crystal  case  method  remark  result
A-lanthana  Ge–Ge complex (Ge_La–Ge_La), charge -2, on the O site with 4 La at 2.37 to 2.45 Å, atom: O with 1 Ge at 1.83 Å and 2 La at 2.35 to 2.46 Å, part of the defect  PBEsol ΔSCF on r2SCAN geometries  such values missed their lab check  O 1s XPS chemical shift vs. the mean of all oxygen sites in the defect-free crystal 0.07 eV
amine-functionalized monoclinic HfO2(001) bearing 3.8 bridging NH2 and 3.8 bridging OH groups per square nanometer  O atom (in C7H5CoO2; bonded to C, and to Hf of the surface) of reacted CoCp(CO)2 (turned into C7H7CoNO2 (with NH2 from the slab, on Hf)), surface coverage 0.95 nm⁻²  HSE06 ΔSCF on r2SCAN+rVV10 geometries  not checked against measurements; the surface is metastable, as it has a lower form; other products may be lower  core-level O 1s binding-energy shift (relative to O bonded to C in gaseous CoCp(CO)2) -2.04 eV
a-Al2O3-coated a-InGa3Zn2O8  O atom (bonded to 1 Al at 1.74 Å, 1 Zn at 1.97 Å and 1 In at 2.18 Å; 3.1 Å from the defect's centre; 2.0 Å into the amorphous InGa3Zn2O8 from the interface) at an O vacancy with added S (charge 0; 0.6 Å into the amorphous Al2O3 from the interface) in a stack  HSE06 ΔSCF  atoms' shifts narrowly missed their lab check; one small model of the interface; includes a wider rearrangement of the stack  O 1s BE shift vs. the same atom without the defect 0.33 eV
HfO2/SiO2 bilayer on (110) silicon  O atom (bonded to 4 Hf at 2.10 to 2.38 Å; 2.7 Å from the defect's centre; 4.2 Å into the amorphous HfO2 from the SiO2/HfO2 interface nearest the channel's lower face) at an O vacancy (charge 0; 4.8 Å into the amorphous HfO2 from the SiO2/HfO2 interface nearest the channel's upper face) in a stack  PBEsol ΔSCF on HSE06 geometries  atoms' shifts narrowly missed their lab check; one small model of the interface; not converged with the cell's size  O 1s BE shift vs. the same atom without the defect 0.27 eV; O 1s chemical shift due to initial-state effects, relative to the same atom in the defect-free system 0.42 eV